Compound & Symmetry & System & Method & Remark & Result \\
\hline
amorphous InGaZnO4 of low density (5.53 g/cm³) & - & Zn atom (bonded to 4 O; 3.28 Å from the defect) at an O vacancy (charge 0; the missing O was bonded to 1 Ga and 2 Zn; nearest metals Zn at 1.7 Å, Ga at 1.9 Å, Zn at 2.5 Å, Zn at 3.3 Å and Ga at 3.8 Å) & r2SCAN meta-GGA & such values missed their lab check; a learned potential made the glass; it may ionize in a larger cell & nuclear quadrupole coupling constant C_Q of ⁶⁷Zn 30.0 MHz; η (EFG) 0.60 \\
Si(100)-(2×1)-H phase with all dimers doubly occupied as H–Si–Si–H & - & band of the rock of CH2 bonded to C and Si (mixed with the symmetric Si-O stretch of O bonded to C and Si; 2 modes per cell) at the reacting site after the step Si-H* + Si(nPr)(OMe)3 → Si-Si(nPr)(OMe)2* + MeOH, simulation cell of 1.2 nm² & r2SCAN+rVV10 & not checked against measurements; this method's intensities are noisy on Si and Ge, and weak ones by twofold or more; the product may have lower forms & IR intensity per cell from the dynamic dipole normal to the surface 36 km/mol \\
amorphous oxide of Ga and Zn in the atomic ratio 1:5 & - & Zn atom (with a share of the trapped electrons; neighbours O at 1.99, 2.00 and 2.12 Å; nearest metal Zn at 2.46 Å; 1.77 Å from the defect) at an O vacancy holding one H (charge -1; as H on metal; the missing O was bonded to 4 Zn; nearest metals Zn at 1.4 Å, Zn at 1.6 Å, Zn at 1.8 Å, Zn at 2.2 Å and Zn at 3.6 Å) & r2SCAN meta-GGA & such values missed their lab check; a learned potential made the glass; metals trap two of the electrons, and in HSE06 such forms are almost never as stable as charge +1 & nuclear quadrupole coupling constant C_Q of ⁶⁷Zn 17.9 MHz; η (EFG) 0.42 \\
B on the Si site at the Σ11 (113)[1$\bar{1}$0] symmetric tilt grain boundary of fluorite-structured CoSi$_2$ & - & 2.13 solute atoms/nm² & PBEsol + Landauer transport & the same calculation in r2SCAN missed its lab check on pure metals' clean boundaries; may not be converged & increase in resistance-area product over the clean boundary -0.27 fΩ m²; AR 1.60 fΩ m²; mean probability of electron backscattering at the interface 56.4 %; Landauer conductance per unit area 0.3528 ×10¹⁵ S/m² \\
aminated monoclinic HfO2(001), with 3.8 bridging NH2 and 3.8 bridging OH per nm², after replacing 3.8 NH2 per nm² by Cl & - & cell area 1.05 nm² & r2SCAN+rVV10 & the starting surface has a lower form & no. of broken back bonds (whole cell) 0.0 \\
pristine Co(0001) & - & H2O adsorbed on a full inhibitor layer of bis(dimethylamino)dimethylsilane (bound by SiMe2(NMe2)2 → SiC6H17N2* + ½ H2; 0.7 per nm²), supercell area of 1.47 nm² & transition-state theory on rev-vdW-DF2//r2SCAN+rVV10 & r2SCAN+rVV10 missed its lab check on layers' densities and losses & Arrhenius E$_{des}$ for intact molecular desorption at 250 °C 0.29 eV; log10 of the molecular desorption rate constant in s⁻¹ at 150 °C 11.5; log10 of the molecular desorption rate constant in s⁻¹ at 250 °C 12.2; log10 of the molecular desorption rate constant in s⁻¹ at 350 °C 12.6; log10 of the molecular desorption rate constant in s⁻¹ at 450 °C 12.9 \\
gas-phase ligand-exchange reaction WF$_6$ + Si$_2$H$_6$ → WHF$_5$ + SiH$_3$SiH$_2$F & - & - & ωB97M-V//ωB97X-D3(BJ) & - & Eckart tunneling correction factor for the highest transition state at 100 °C 1; Eckart tunneling correction factor for the highest transition state at 200 °C 1; Eckart tunneling correction factor for the highest transition state at 300 °C 1; Eckart tunneling correction factor for the highest transition state at 400 °C 1 \\
H-terminated Si(001)-(2×1) & - & reaction SiCl4(g) + H* → SiCl3* + HCl(g) (exchange with a surface group; the two bonds swap partners) at a surface Ge atom next to Ge, surface supercell of 2.36 nm² & RPBE//r2SCAN+rVV10 & not checked against measurements & E$_{ads}$ before reaction (negative = bound) 0.28 eV; overall reaction energy, from separated reactants to separated products 0.72 eV \\
bare Mo(110) & - & reaction C2H5O* + H2O → EtOH + OH* at a full inhibitor layer of ethanol (bound by EtOH → C2H5O* + ½ H2; 5.9 per nm²), 1.54 nm² cell & optB88-vdW//r2SCAN+rVV10 & r2SCAN+rVV10 missed its lab check on layers' densities and losses; a barrierless path may exist; the reference surface relaxed to a lower form & transition-state energy relative to the separated reactants -0.46 eV \\
electron-attachment-induced cleavage of vapor-phase HCOF into neutral HCO and the atomic fluorine anion & - & - & r2SCAN-D4//ωB97X-D3(BJ) & not checked against measurements & E$_{th}$ (thermochemical, 0 K) 1.83 eV \\
gas-phase ligand-exchange reaction SiH$_3$N(CH$_3$)$_2$ + Al(CH$_3$)$_2$Cl → SiH$_2$ClN(CH$_3$)$_2$ + AlH(CH$_3$)$_2$ & - & - & PBE0-D3(BJ)//ωB97X-D3(BJ) & not checked against measurements & Δ$_r$H(298 K) 58.3 kJ/mol \\
one K atom on free-standing monolayer GaSe with one Se vacancy in the upper face & - & - & r2SCAN+rVV10 & not checked against measurements; may not be converged & E$_b$(top→bottom) through the sheet, referenced to the landing site 3.72 eV; activation energy for passing through the sheet from below, starting from the landing site 3.72 eV \\
bare Rh(111) surface & - & surface Rh atom (bonded to 9 Rh, and to C of the adsorbate; 0.1 Å above the adsorbate-free surface's top heavy atom; one of 4 alike) beside intact adsorbed hexafluorobutadiene, adsorbed at a surface density of 1.01 × 10¹⁴ per cm² & r2SCAN+rVV10 & - & length of the shortest rhodium–rhodium bond 2.67 Å; Rh-Rh bond length (max) 2.75 Å; bond length between surface Rh and adsorbate C 2.02 Å \\
vacancy-compensated Sc-doped Hf$_{0.5}$Zr$_{0.5}$O$_2$ (monoclinic, P21/c) with 6.25% Sc on cation sites and 1.56% vacancies on O sites & - & epitaxial constraint: polar phase (001), biaxial strain -1%, orientation of lowest energy for this phase, 1 SQS, Hf$_{15}$Zr$_{15}$Sc$_2$O$_{63}$ & r2SCAN meta-GGA & not checked against measurements & shortest axis of the pseudocubic unit cell 5.000 Å; intermediate pseudocubic lattice constant 5.204 Å; largest of the three pseudocubic cell lengths 5.339 Å \\
β-Ga$_2$O$_3$ & No. 12 & C-on-O substitution (CO), charge +3, spin 1/2, on the O site with 3 Ga at a mean 1.91 Å, about C1 symmetry, nucleus: Ga with 4 O at 1.79 to 1.94 Å, 2.67 Å from the atom with the most spin & HSE06 hybrid DFT & this charge is never the stable one & ⁶⁹Ga nuclear quadrupole coupling eQV_zz/h 37.3 MHz; quadrupole asymmetry parameter 0.69; spin density integrated over the atom's Voronoi cell 0.008 electrons; PAW-sphere s spin population of the atom 0.004 electrons; p contribution to the site's PAW-sphere spin magnetisation 0.006 electrons; d-orbital spin population in the atom's PAW sphere 0.001 electrons \\
Mg-Ti co-doped wurtzite AlN with 16.7% Mg and 16.7% Ti on the cation sites & - & (0001) film, in-plane biaxial strain -3%, a single quasi-random Al$_{32}$Mg$_8$Ti$_8$N$_{48}$ configuration & r2SCAN+rVV10 & - & average Bader charge per Al atom 2.50 e; average Bader charge per Mg atom 1.69 e; average Bader charge per Ti atom 2.02 e; average Bader charge per N atom -2.29 e \\
amorphous oxide of In and Zn in the atomic ratio 1:3 & - & O atom (bonded to 1 In and 3 Zn; 3.61 Å from the defect) (the higher in coupling of 2 such) at an O vacancy holding two H (charge +2; as one H on metal and a hydroxyl; the missing O was bonded to 1 In and 3 Zn; nearest metals Zn at 2.0 Å, Zn at 2.3 Å, Zn at 2.4 Å, In at 2.4 Å and Zn at 3.2 Å) & LAK on r2SCAN geometries & such values missed their lab check; a learned potential made the glass; the sign means little, as η is near 1 & ¹⁷O quadrupole coupling C_Q (eQV_zz/h) -1.14 MHz \\
β-Si3N4 & P63/m & Hg on Si's site, net spin 2 μB at charge 0 and 1 μB at charge -1 & r2SCAN + one-dimensional multiphonon theory with HSE06 coupling & the carrier changes its orbital on the way; a real capture probably passes through an excited state; from an extrapolated curve; near or past the s-wave limit, so it only shows fast capture; depends on where the coupling is taken; such values missed their lab check badly, and real capture can be far faster & σ$_p$(T = 300 K) for direct multiphonon capture of a hole at a defect of charge -1 2.6e-13 cm² \\
amorphous oxide of In and Ga in the atomic ratio 3:1 & - & In atom (bonded to 6 O at 2.10 to 2.30 Å), defect-free, melt-quenched sample 2 & LAK on r2SCAN geometries & such values missed their lab check, which had only other elements; a learned potential made the glass & C_Q (e²qQ/h) of ¹¹⁵In -167 MHz \\
a-InGaZnO (In:Ga:Zn = 1:3:2) & - & O atom (bonded to 1 Ga and 2 Zn at 1.81 to 1.88 Å), defect-free, melt-quenched sample 4 & HSE06 on r2SCAN geometries & such values missed their lab check; a learned potential made the glass & ¹⁷O quadrupole coupling C_Q (eQV_zz/h) 5.17 MHz \\
alpha-quartz SiO$_2$ & No. 154 & O vacancy neighboring the O vacancy (VO–VO), charge +1, spin 1/2, about C1 symmetry, nucleus: O with 2 Si at 1.61 to 1.64 Å, 1.64 Å from the atom with the most spin, the higher in isotropic coupling's size of 2 such & r2SCAN on HSE06 geometries & this charge is never the stable one & ¹⁷O C$_Q$ -5.07 MHz; spin density integrated over the atom's Voronoi cell 0.054 electrons \\
rock-salt TiC & - & Rh-on-Ti substitution (RhTi) & DFT (PBEsol) & not checked against measurements & relaxation volume -0.5 Å3; slope of the defect formation energy versus biaxial strain in the (001) plane (tensile positive) 13 meV/%; dE_f/dε (uniaxial stress ∥ [100], tensile ε > 0) 5 meV/% \\
amorphous In-Ga-Zn oxide (In:Ga:Zn = 3:1:2) & - & In atom (neighbours O at 2.12, 2.12, 2.12, 2.22, 2.22 and 2.33 Å; nearest metal Ga at 3.03 Å; 4.39 Å from the defect) at an O vacancy (charge +1; the missing O was bonded to 2 In, 1 Ga and 1 Zn; nearest metals Ga at 1.8 Å, In at 2.2 Å, In at 2.6 Å, Zn at 2.7 Å and Ga at 3.7 Å) & LAK on r2SCAN geometries & a learned potential made the glass; it may ionize in a larger cell; this form is never the stable one in HSE06 & integrated s spin density within the atom's PAW sphere 0.004 electrons; p spin population ρ$_p$ inside the atom's PAW sphere 0.001 electrons; d-orbital spin population in the atom's PAW sphere 0.000 electrons \\
4H-SiC & No. 186 & Al-on-Si substitution neighboring a H interstitial defect ($\mathrm{Al_{Si}}$–$\mathrm{H_{i}}$), 4H polytype, charge 0, Cs symmetry, local vibrational mode: the 3rd highest of 4, mostly of atoms other than the defect's H and Al, in a phonon gap & PBEsol at r2SCAN's lattice & its lab check passed, but had no case like this & wave number within the harmonic approximation 715 cm^-1 \\
wurtzite AlN with Mg on 16.7% of the cation sites and Hf on 16.7% of the cation sites & - & stress-free, one quasi-random Al32Mg8Hf8N48 cell, uniform polarization reversal through the layered hexagonal structure & HSE06 on r2SCAN+rVV10 geometries & not checked against measurements & barrier height for polarization switching 99.6 meV per formula unit \\
the aqueous cleavage of the Si-Ge bond of SiH3-GeH3 (a cluster model of SiGe) by HF & - & 3 further explicit waters, etchant at 1 mol/L, associative path & r2SCAN-D4/SMD//B3LYP-D4 & this method missed its lab check; ωB97M-V's barriers for Ge and SiGe are far above those from measured etch rates & Gibbs free energy barrier at 25 °C (largest rise from the reactants or any preceding minimum) 82.4 kJ/mol; base-10 logarithm of the per-bond Eyring rate in s⁻¹ at 25 °C and an etchant concentration of 1 mol L⁻¹ -1.6 \\
(001)-cut slab of alpha-PbO$_2$-type TiO$_2$ (Pbcn) with 6 cationic layers and vacuum on both sides & - & indexed with a = 4.5 Å, b = 5.5 Å, c = 4.9 Å, no adsorbates & r2SCAN+rVV10 & not checked against measurements; the k-mesh can miss a band edge & electron affinity from the bulk CBM, averaged over both surfaces 4.39 eV \\
OH-covered Cu$_2$O(100) (5.6 bridging OH per nm²), a model for native Cu oxide & - & tricarbonyl(trimethylenemethane)ruthenium adsorbed on a full inhibitor layer of ethanol (bound by EtOH + OH* → C2H5O* + H2O; 5.6 per nm²), less one molecule per cell,, supercell area of 1.43 nm² & r2SCAN+rVV10 & - & shortest distance from the molecule's H to the surface's O 2.44 Å; precursor Ru height relative to the top of the undisturbed layer (highest heavy atom) 2.8 Å; q$_{Bader}$ of the adsorbed molecule -0.01 e \\
the reaction cyclo[CH2CH2CH2CH2CH2CH2CH2CH]* → cyclo[CH2CH2CH2CH2CH2CH2CHCH]* + H* on Si-terminated IrSi(011) (axes b < a < c) & - & - & rev-vdW-DF2 & this method missed its lab check & forward barrier E$_a$,fwd, referenced to the adsorbed reactant 0.96 eV \\
cluster of 2 Ti atoms on a MoS$_2$ monolayer & - & lowest total energy among the structures sampled, no cluster-surface reaction & rev-vdW-DF2 & the same calculation in r2SCAN+rVV10 missed its lab check; rests on an intact structure that is metastable against reacting with the surface & energy gain per atom on clustering of isolated adatoms (positive if clustering is favourable) 0.64 eV; energy cost of splitting off one atom as an isolated adatom 1.28 eV; energy per atom relative to the bulk metal 2.02 eV; binding energy per atom relative to free atoms (positive = bound) 3.36 eV \\
gas-phase dissociation Ta(NtBu)H2⁻ → TaH2⁻ + NtBu & - & - & ωB97M-V//ωB97X-D3(BJ) & not checked against measurements; a ground state's spin is unsure & dissociation energy at 0 K 6.27 eV \\
a Ga dangling bond (backed by three N) near the interface of Si3N4 on the polar faces of GaN & - & 0.6 Å into the GaN from interface 1, the Ga face, (0001), of GaN against Si3N4, total charge +1, reaction: Ga-H + H on an anion → bare Ga + H2 & r2SCAN meta-GGA & one path at one site in one model; only H's modes are counted; not checked against measurements & ZPE correction to the forward barrier (H) -0.130 eV; zero-point energy contribution to the forward reaction barrier for deuterium -0.092 eV; ΔE$_{ZPE}$,rev (H) -0.017 eV; ZPE correction to the reverse activation energy (D) -0.012 eV; ΔE$_{ZPE}$ (reaction, H) -0.114 eV; reaction ZPE change, products minus reactants, with D -0.080 eV \\